With DFT-r2SCAN, we obtain for the (151) surface of Mn2IrPd2 [#65] a work function φ of 4.8 eV.
Calculations on the (11-22) surface of Co5Si3 [#193] with DFT-r2SCAN yield a work function φ of 4.7 eV.